Calculated properties

At the DFT-PBEsol level, the band of the Si-H stretch of SiH2 bonded to I and O (2 modes per cell) at the reacting site after the step O-H* + SiH2I2 → O-SiH2I* + HI on a-SiO2 terminated by OH at an areal density of 4.1 nm⁻² (1.5 nm² surface cell) (remark: one small patch, and a learned potential made the glass; the product may have lower forms) shows an average bond length for the stretching mode of 1.489 Å.
According to r2SCAN+rVV10, the band of the symmetric C-H stretch of CH3 bonded to Si (one mode per cell) at the reacting site before the step SiH2CH3* → SiH* + CH4(g) (at two bonded surface atoms (Si-SiH2CH3 and Si-H)) on otherwise H-covered Si(110) (1.3 nm² cell) has an average bond length for the stretching mode of 1.093 Å and an interatomic force constant along the bond axis, from the Cartesian Hessian of 30.4 eV/Å².
At the rev-vdW-DF2 level, the band of the C-H stretch of CH2 bonded to C and N (the 2nd highest in wavenumber of 3 such; 3 modes per cell) at the reacting site after the step Hf(NEtMe)4 → Hf(NEtMe)3* + NEtMe* on bare β-Si3N4(0001) (1.5 nm² cell) (remark: the product may have lower forms) shows an average bond length for the stretching mode of 1.105 Å.
At the rev-vdW-DF2 level, the band of the symmetric Mo-F stretch of F bonded to Mo (mixed with the bend of OH bonded to two Al; one mode per cell) at the reacting site after the step O-MoF5* + H2O → O-MoF4(OH)* + HF (earlier: MoF6 binds at O-H and loses F as HF) on hydroxylated α-Al2O3(0001), with 15.3 bridging OH per nm² (1.4 nm² cell) (remark: the product may have lower forms) shows an average bond length for the stretching mode of 1.907 Å.